compound	symmetry	system	theory	remark	result
bixbyite In2O3	Ia-3	Ce on In's site, on the 24d site with 6 O neighbours at a mean 2.19 Å	HSE	-	nearest-neighbour Ce–O distance, charge state +1 2.17 angstrom; Ce displacement from the ideal lattice site, charge state +1 0.03 angstrom
AlN(10-10) with NH2 and H coadsorbed one per site on all first-layer Al and N atoms respectively	-	band of the antisymmetric N-C stretch of CH3 bonded to N (mixed with the skeletal bend at Hf bonded to five N; 2 modes per cell) at the reacting site after the step N-H* + Hf(NMe2)4 → N-Hf(NMe2)3* + HNMe2, in-plane cell area of 0.9 nm²	r²SCAN+rVV10	noisy force constants; the product may have lower forms	bond-parallel Cartesian force constant k_∥ between the two bonded atoms 20.4 eV/Å²; contrib. of named motion to band 60 %
Mo-site Ir in free-standing 2H-MoS2 single layer	-	-	rev-vdW-DF2	-	favoured charge state q for E_F in the middle of the gap 0.00 e
an isolated pair of neutral As and Ru atoms	-	lowest electronic state found, the interaction energy over the bare nuclei's repulsion	scalar-relativistic r²SCAN	not checked against measurements	V(r)/[Z₁Z₂e²/(4πε₀r)] at a separation of 1.3 Å 0.00236; V(r)/[Z₁Z₂e²/(4πε₀r)] at a separation of 1.4 Å 0.00149; V(r)/[Z₁Z₂e²/(4πε₀r)] at a separation of 1.5 Å 0.000887; V(r)/[Z₁Z₂e²/(4πε₀r)] at a separation of 1.6 Å 0.000466; V(r)/[Z₁Z₂e²/(4πε₀r)] at a separation of 1.8 Å -2.24e-05; V(r)/[Z₁Z₂e²/(4πε₀r)] at a separation of 2 Å -0.000228
BN	#186	1/3[-12-10](10-10) slip, glide between the more closely spaced pair of atomic layers, 0.73 Å apart	r²SCAN	-	magnitude of the slip vector 2.544 angstrom
cleavage of the Hf–O bond of the hafnium silicate cluster model Hf(OH)3-OSi(OH)3 by HF2⁻ in water	-	3 additional explicit H₂O, etchant at 1 mol L⁻¹, path starting with binding of the new group at the metal center	ωB97M-V/SMD//B3LYP-D4	this method missed its lab check; rough, as its top isn't a saddle; the metal has fewer neighbors than in many solids, so may react far more easily than its film; the metal may hold too few waters; ωB97M-V's barriers on metals are below measured ones; forms with a further bridge, which can be much lower, were left out	gas-phase electronic energy component of the Gibbs free energy of activation at 25 °C 75.1 kJ/mol; continuum solvation contribution to the Gibbs energy of activation at 25 °C -4.9 kJ/mol; vibrational zero-point term in the activation Gibbs energy at T = 25 °C -6.6 kJ/mol; thermal enthalpy contribution to ΔG‡ at 25 °C 0.3 kJ/mol; entropy correction (-TΔS) to the Gibbs activation energy at 25 °C -2.5 kJ/mol
gas-phase ion-pair formation e⁻ + Si(NEt2)(OMe)2 → Si(NEt2)(OMe)⁺ + OCH3⁻ + e⁻	-	-	B2GP-PLYP-D3(BJ)//ωB97X-D3(BJ)	not checked against measurements	E_th (thermochemical, 0 K) 9.02 eV
oxygen vacancy in Pt(111)/a-ZrO2/Pt(111) stack	-	2.1 Å from the outermost atomic plane of the electrode at interface 2, coordinated by 1 Pt and 3 Zr, 9.9×10¹³ cm⁻²	HSE	one site in one model; includes a wider rearrangement of the stack; run without spin; not checked against measurements	E_form (E_F = electrode Fermi level, μ referenced to molecular O2) 2.23 eV; reaction energy for O scavenging from this site by the electrode, interstitial incorporation in its interior (negative = exothermic) 3.12 eV; energy to move O from this site to the nearer interface (negative if favorable) 1.06 eV
O-site N dopant in a-InGaZnO4	-	at an O site originally bonded to Ga at 1.93 Å, Zn at 1.95 Å, Ga at 1.97 Å	HSE	a learned potential made the glass; not checked against measurements, and a related check on crystals missed; one site in one model; includes a lasting rearrangement of the glass	(+1/-1) transition level above the valence band 2.02 eV
O vacancy near the interface of orthorhombic Hf0.5Zr0.5O2(100) on amorphous SiO2	-	0.4 Å into the orthorhombic Hf0.5Zr0.5O2 layer from interface 2, coordinated by 1 Hf plus 1 Zr	r²SCAN	one site in one model; the same calculation in HSE06 missed its lab check	effective correlation energy U for defect charge q = +1 -0.08 eV
perovskite modification of LaAlO3	-	epitaxial (110) film, 0% in-plane biaxial strain, C2/c symmetry	GGA-PBEsol	not checked against measurements; its symmetry isn't settled	minimum Γ-point optical phonon wavenumber (20-atom cell, without LO/TO splitting) 15 cm^-1; highest zone-centre optical phonon frequency in the 20-atom cell without LO-TO splitting 755 cm^-1
electron-impact ion-pair formation from gas-phase Mo(CO)3(NH3) producing Mo(CO)3⁻ and NH3⁺	-	-	PBE0-D3(BJ)//ωB97X-D3(BJ)	not checked against measurements	E_th (thermochemical, 0 K) 10.03 eV
monoclinic HfO2	P21/c	Cu on Hf's site, charge 0, spin 1/2, about C1 symmetry, nucleus: Hf with 7 O at 2.04 to 2.24 Å, 2.09 Å from the atom with the most spin	HSE	a lower, rearranged state exists	N↑ − N↓ in the atom's Voronoi cell -0.008 electrons; spin-up minus spin-down s occupation in the atom's PAW sphere -0.001 electrons; l = 1 component of the spin population in the atom's PAW sphere -0.001 electrons; d-orbital spin population in the atom's PAW sphere -0.009 electrons
a 3-layer stack of InSe in AbbA BccB AbbA stacking	-	sites lettered from the bottom, anions in capitals	rev-vdW-DF2 with spin-orbit coupling	not checked against measurements	fraction of the CBM probability density in layer 2 from the bottom 37 %; fraction of the CBM probability density in layer 3 from the bottom 32 %
adsorbed Mn2(CO)10 on bare Cu(111)	-	intact molecule, surface coverage 0.67 nm^-2	r²SCAN+rVV10	at best metastable, as a reacted form is lower in r2SCAN+rVV10	net QTAIM charge of the adsorbate -0.09 e; adsorption-induced work function change -0.25 eV
dissociation of RhF2 into RhF and F in the gas phase	-	-	PBE0-D3(BJ)//ωB97X-D3(BJ)	not checked against measurements	dissociation energy at 0 K 4.40 eV
amorphous In-Ga-Zn-O (In:Ga:Zn = 3:2:1)	-	O atom (bonded to 1 In, 1 Ga and 1 Zn; 2.65 Å from the defect) at an O vacancy holding one H (charge +1; as H on metal; the missing O was bonded to 2 In and 1 Zn; nearest metals In at 1.9 Å, Zn at 2.3 Å, In at 2.6 Å, Ga at 2.9 Å and Ga at 3.3 Å)	HSE06 on r²SCAN geometries	such values missed their lab check; a learned potential made the glass; includes a lasting rearrangement of the glass	C_Q (e²qQ/h) of ¹⁷O 4.55 MHz
bimolecular surface reaction of WO2Cl2 and BH2 adsorbates to WO2Cl and BH2Cl adsorbates on the (110) face of tungsten	-	-	harmonic transition-state theory on optB88-vdW//rev-vdW-DF2	the same calculation in rev-vdW-DF2 missed its lab check on barriers; a pose with a barely broken bond is lower; an earlier saddle may be higher	log₁₀(k_1/s⁻¹), forward step, per site with θ = 1 for each adsorbed reactant, T = 200 °C 5.9; log₁₀(k_1/s⁻¹), forward step, per site with θ = 1 for each adsorbed reactant, T = 300 °C 7.0; log₁₀(k_1/s⁻¹), forward step, per site with θ = 1 for each adsorbed reactant, T = 400 °C 7.7
amorphous Al2O3 with 7.2 OH per nm²	-	reaction MoCl5 → MoCl4* + Cl* at a full inhibitor layer of ethanethiol (bound by EtSH + OH* → C2H5S* + H2O; 4.5 per nm²), 1.11 nm² cell	optB88-vdW//r²SCAN+rVV10	not checked against measurements; a surface atom is drawn up, over an unknown barrier; one patch of a glass that a learned potential made; the slab has a lower form	reaction energy from the separated reactants to the adsorbed products -0.43 eV
V_O+H+F near the interface of amorphous Al2O3 on amorphous InGaZnO4	-	1.2 Å into the a-Al2O3 from interface 1	HSE	one site in one model; shallow levels aren't counted; includes a wider rearrangement of the stack	stable charge state q for any E_F in the a-InGaZnO4 gap 2 e
atomic hydrogen overlayer on the silicon-terminated (210) face of HfSi (unit cell with b < c < a)	-	in-plane cell area 1.07 nm²	harmonic free energies on r²SCAN+rVV10//rev-vdW-DF2	not checked against measurements; rough, and ignores reactions	equilibrium coverage at 200 °C and 10 Pa H2 0.0 per nm²; equilibrium coverage at 300 °C and 10 Pa H2 0.0 per nm²; equilibrium coverage at 400 °C and 10 Pa H2 0.0 per nm²
gaseous RuOI⁺	-	singlet, cation of: iodooxoruthenium	ωB97M-V//ωB97X-D3(BJ)	a ground state's spin is unsure; spin-contaminated	quintet-state electronic energy relative to the singlet state 0.22 eV
wurtzite-type AlN with zinc substituted on 8.33% and germanium on 8.33% of the cation sites	-	zero stress, one Al40Zn4Ge4N48 special quasirandom structure (SQS), single-domain	GGA-PBEsol	the same calculation in r2SCAN+rVV10 missed its lab check	piezoelectric charge constant d33 5.5 pm/V; piezoelectric charge constant d31 -2.4 pm/V; piezoelectric charge constant d15 -3.4 pm/V; clamped-film piezoelectric coefficient d33,f along c 4.13 pm/V
ionizing collision of an electron with a free SnH2(OH2) molecule producing SnH(OH2) + H⁺ + 2e	-	-	PBE0-D3(BJ)//ωB97X-D3(BJ)	not checked against measurements	E_th (thermochemical, 0 K) 16.28 eV